Calculated properties

We ran r2SCAN on a Si dangling bond (backed by three O) with added SH near the interface of SiO2 on Si(110) (4.3 Å into the amorphous SiO2 from interface 2) (remark: one site in one model; the site was built around H, so may be tight; a lower structure may be missing; not checked against measurements) and found that its passivation reaction energy (negative if exothermic) exchanging atoms with orthorhombic S8 and H2 molecules (Fermi level at mid-gap of Si) is -2.16 eV and its passivation reaction energy (negative if exothermic) from H2S, releasing 1/2 H2 (Fermi level at mid-gap of Si) is -1.88 eV.
When NH2(ads) on CH2CHCH2-precovered Ru(0001) with a CH2CHCH2 areal density of 2.9 × 10^14 cm⁻² (1.02 nm² cell) is calculated with RPBE//rev-vdW-DF2 (remark: the same calculation in rev-vdW-DF2 missed its lab check on clean surfaces), the formation energy (against NH3(g) and H2(g)) is 0.14 eV and the change in adsorption energy from the clean surface (positive if weaker) is 0.32 eV.
When a C atom (in C4H11GaN2; bonded to 3 H and N; one of 3 alike) of the adsorbed product of the step O-Ga(NMe2)2* + H → O-Ga(NMe2)(NMeCH2)* + H2 (earlier: Ga(NMe2)3 monomer binds at O-H and loses NMe2 as HNMe2) on OH-terminated α-cristobalite SiO2(101) bearing 4.9 single Si–OH groups per square nanometer (coverage 0.61 per nm²) is calculated with r²SCAN ΔSCF on r²SCAN+rVV10 geometries (remark: its lab check passed, but had no case like this; the product may have lower forms), the core-level C 1s binding energy (from the vacuum level of the adsorbate-free surface, calibrated to one measured line) is 291.47 eV.
When an O atom (bonded to 2 In and 2 Zn at 1.92 to 2.27 Å) in amorphous In-Ga-Zn-O (In:Ga:Zn = 1:1:4) (defect-free, quenched sample 5) is calculated with r²SCAN with semicore states (remark: such values missed their lab check; a learned potential made the glass; the sign means little, as η is near 1), the quadrupole coupling C_Q of ¹⁷O is 2.89 MHz.
When gaseous ZrF4 (name: zirconium tetrafluoride) is calculated with binary-encounter-Bethe (BEB) theory on G0W0 levels//ωB97X-D3(BJ) (remark: not checked against measurements), the electron-impact ionization rate coefficient (Maxwellian electrons, kT = 2 eV) is 2e-17 m³/s, the electron-impact ionization rate coefficient (Maxwellian electrons, kT = 3 eV) is 3.7e-16 m³/s, the electron-impact ionization rate coefficient (Maxwellian electrons, kT = 5 eV) is 4.4e-15 m³/s and the electron-impact ionization rate coefficient (Maxwellian electrons, kT = 10 eV) is 3.5e-14 m³/s.
We ran RPBE//r²SCAN+rVV10 on the etch step CH2F2(g) → CH2F (on 1 Cu) + F (on 1 Cu), with the surface's Cu-Cu and Cu-Cu formed (CH2F2 breaking its C-F bond) on Cu2O(111) (clean surface) (1.24 nm² cell) (remark: not checked against measurements; a higher saddle may lie on the way; the saddle covers only a later part of the step; the saddle covers only part of the step; the surface is metastable, as it has a lower form) and found that its reverse barrier is 0.69 eV.
When a surface Hf atom (bonded to 4 O, and to O of the adsorbate; 0.9 Å below the adsorbate-free surface's top heavy atom) beside intact adsorbed iPrOH on pristine (001) facet of m-HfO2 (coverage 0.95 per nm²) is calculated with r²SCAN+rVV10 (remark: the surface is metastable, as it has a lower form; at best metastable, as a reacted form is lower; a bond of the surface opens), the shortest bond length Hf-O is 1.91 Å, the longest bond length Hf-O is 2.12 Å and the bond length Hf-O (to the adsorbate) is 2.17 Å.
When aqueous dissociation ([Zr(C2O4)(H2O)6]^2+ = [Zr(C2O4)(OH)(H2O)4]^+ + H2O + H^+) (ligand, in any protonation state: oxalate) is calculated with PBE0-D3(BJ)/SMD//B3LYP-D4 with 12 explicit outer waters (remark: the same calculation in ωB97M-V/SMD missed its lab check; the method's mean absolute error on like measurements is 2.2 log units), the pKa at 25 °C is -4.5.
When a parallel bilayer of WS2 sliding from AbA BcB to AbA CaC stacking (at +4% biaxial strain, sites lettered from the bottom, anions in capitals) is calculated with rev-vdW-DF2 (remark: not checked against measurements; this method probably binds layers somewhat too strongly), the interlayer binding energy is 21.63 meV/Å², the sliding barrier is 17.75 meV per unit cell and the sliding barrier per area is 1.886 meV/Å².
We ran G0W0@ωB97X-D3(BJ)//ωB97X-D3(BJ) on gaseous Ti(OtBu)4 (name: tetrakis(tert-butoxo)titanium) (remark: not checked against measurements) and found that its binding energy of occupied level 7 (counted from the highest, with levels of like energy grouped) is 12.5 eV, its binding energy of occupied level 8 (counted from the highest, with levels of like energy grouped) is 13.0 eV, its binding energy of occupied level 9 (counted from the highest, with levels of like energy grouped) is 13.0 eV, its binding energy of occupied level 10 (counted from the highest, with levels of like energy grouped) is 13.2 eV, its binding energy of occupied level 11 (counted from the highest, with levels of like energy grouped) is 13.9 eV and its binding energy of occupied level 12 (counted from the highest, with levels of like energy grouped) is 14.0 eV.
When titanium-site germanium (Ge_Ti) in anatase TiO2 (space group I4_1/amd, No. 141) (net spin 1 μB at charge +1 and 0 μB at charge 0) is calculated with HISS (remark: the host also self-traps holes; such values missed their lab check), the vertical photoionization energy (hole release from charge +1) is 2.88 eV.
We ran HSE06 on r²SCAN geometries on an O atom (bonded to 2 In and 1 Ga; 3.25 Å from the defect) at interstitial H (charge -1; as a hydroxyl; nearest metals In at 2.6 Å, In at 2.7 Å, Ga at 2.7 Å, In at 2.8 Å and In at 3.0 Å) in amorphous In-Ga-Zn-O (In:Ga:Zn = 2:1:2) (remark: such values missed their lab check; a learned potential made the glass; it may ionize in a larger cell; metals trap two of the electrons, and in HSE06 such forms are almost never as stable as charge +1; includes a lasting rearrangement of the glass) and found that its quadrupole coupling C_Q of ¹⁷O is -4.79 MHz.
We ran HSE06 on interstitial H near the SiO2/Si0.5Ge0.5(001) interface, with the Si0.5Ge0.5 strained to Si (4.0 Å into the Si0.5Ge0.5 from interface 2, bonded to 2 Si at charge +1, bonded to 1 Si at charge -1, Fermi level at the VBM of Si0.5Ge0.5, against H2 molecules) (remark: one site in one model; its depth differs with its charge; not checked against measurements) and found that its formation energy (charge +1) is 1.08 eV.
We ran rev-vdW-DF2 on the dissociation Rh(PF3)2* → Rh(PF3)* + PF3* on the Si-terminated RhSi(011) surface (MnP structure, axis setting b < a < c) precovered with 12.6 Si atoms per nm² (1.58 nm² cell) (remark: the barrier may be too high, as the path starts above the reactants' lowest state; the search may have missed a lower arrangement of the layer) and found that its Rh-P distance in the transition state (breaking bond) is 2.83 Å, its magnitude of the transition state's imaginary frequency (rigid slab) is 84 cm-1, its net Bader charge on the adsorbate in the transition state is -0.62 e and its zero-point correction to the forward barrier is -0.03 eV.
We ran DD-PBE0 on HSE06 geometries on Sr on Hf's site next to Y on Hf's site in HfZrO4 (space group Pc) (polar orthorhombic phase, Hf and Zr in alternate (001) planes, charge 0, spin 1/2, about C1 symmetry, nucleus: Zr with 7 O at 2.08 to 2.30 Å, 2.11 Å from the atom with the most spin) (remark: a lower, rearranged state exists) and found that its quadrupole coupling eQVzz/h of ⁹¹Zr is -32.6 MHz and its net spin on the atom (in its Voronoi cell) is -0.012 electrons.
When the band of the torsion of NH2 bonded to Hf (2 modes per cell) at the reacting site after the step N-H* + N-Hf(NH2)3* → (N)2Hf(NH2)2* + NH3 (earlier: HfCl4 binds at N-H and loses Cl as HCl, then NH3 replaces the grafted group's Cl with NH2, releasing HCl (three times)) on (0001) face of beta-Si3N4 carrying 6.0 NH2 sites and 6.0 NH sites per nm² (1.5 nm² cell) is calculated with PBEsol (remark: not checked against measurements; the product may have lower forms; less sure, as it couples to atoms that were held), the infrared intensity (per cell, field normal to the surface) is 0.8 km/mol.
We ran HSE06 on r²SCAN geometries on crystalline GaSb (F-43m) containing 6.25 C_Ga impurities per hundred Ga sites (1.1×10²¹ cm⁻³) (periodic array of neutral dopants, at the undoped r2SCAN+rVV10 lattice, no spin-orbit coupling) (remark: not checked against measurements; unreliable, as the coarse k-mesh may polarize the carriers falsely; its carriers are neither clearly free nor bound) and found that its magnetic moment per dopant is 0.50 μB, its magnetic moment on C is 0.05 μB and its magnetic moment on C's neighbors is 0.16 μB.
When a single interstitial Li atom in a-Ti37Al27C36 (relaxed from the largest voids, mean over sites) is calculated with PBEsol on r²SCAN geometries (remark: not checked against measurements; a learned potential made the glass; an estimate, as the glass settled further at some sites), the solution energy (against bulk Li) is 0.16 eV.
We ran harmonic transition-state theory on RPBE//rev-vdW-DF2 on the reaction Ni(CH2CHCH2)2* → Ni(CH2CHCH2)* + CH2CHCH2* on Si-terminated NiSi2(111) precovered with 5.2 CH3 per nm² (1.15 nm² cell) (remark: the barrier may be too high, as the path starts above the reactants' lowest state; the saddle has no imaginary mode on a rigid slab; may be too fast, as any rise to the separated fragments isn't counted; the reactant is unbound in this method, so this means little) and found that its log10 of the forward rate constant in s⁻¹ (200 °C) is 9.5, its log10 of the forward rate constant in s⁻¹ (300 °C) is 10.2 and its log10 of the forward rate constant in s⁻¹ (400 °C) is 10.7.
We ran rev-vdW-DF2 on the band of the Si-Cl stretch of Cl bonded to Si (mixed with the Si-Si stretch of Si bonded to three Cl and Si; the higher in wavenumber of 2 such; one mode per cell) at the reacting site after the step O-Si(SiCl3)Cl2* + H2O → O-Si(SiCl3)Cl(OH)* + HCl (earlier: Si2Cl6 binds at O-H and loses Cl as HCl; SiCl3 = trichlorosilyl) on amorphous InGaZnO4 with 6.9 OH/nm² (1.2 nm² cell) (remark: such values missed their lab check in r2SCAN+rVV10; one small patch, and a learned potential made the glass; the product may have lower forms) and found that its harmonic wavenumber is 585 cm-1.
When the bound Cl–vacancy pair, with the vacancy on the Al site, in Ti2AlC (space group P6_3/mmc, No. 194) is calculated with PBEsol on rescaled r²SCAN geometries (remark: not checked against measurements), the log10 of the vacancies per host atom needed to trap half of the Cl (100 °C) is -50.0, the log10 of the vacancies per host atom needed to trap half of the Cl (400 °C) is -28.4 and the log10 of the vacancies per host atom needed to trap half of the Cl (800 °C) is -18.4.
When the complex formed by lanthanum-site germanium and lanthanum-site silicon (Ge_La–Si_La) in hexagonal La2O3 (space group P-3m1, No. 164) (charge 0, atom: Si with 4 O at 1.64 to 1.67 Å, part of the defect) is calculated with PBEsol ΔSCF on r²SCAN geometries (remark: such values missed their lab check; the frozen core may make Si's shifts 10 to 20% too large), the core-level Si 2p binding-energy shift (relative to Si on La's site at charge +1) is -0.34 eV.
When a free-standing 1.13 nm thick (110) film of CoSi2 (space group Fm-3m) (6 atomic layers, with 5 H atoms/nm² adsorbed in an ordered layer on the top face, 300 K, current along [1-10]) is calculated with PBEsol on rescaled r²SCAN geometries (remark: not checked against measurements), the ballistic conductance per width (Fermi level shifted by -0.2 eV) is 8.35 G₀/nm, the ballistic conductance per width (Fermi level shifted by -0.1 eV) is 9.21 G₀/nm, the ballistic conductance per width (Fermi level shifted by +0.1 eV) is 9.77 G₀/nm and the ballistic conductance per width (Fermi level shifted by +0.2 eV) is 8.64 G₀/nm.
When zirconium-site silver (Ag_Zr) in baddeleyite (ZrO2) (charge 0, spin 1/2, about C1 symmetry, nucleus: Ag with 4 O at 1.94 to 2.01 Å, part of the defect, 3.02 Å from the atom with the most spin) is calculated with PBEsol on HSE06 geometries (remark: a lower, rearranged state exists), the net spin on the atom (in its Voronoi cell) is 0.008 electrons.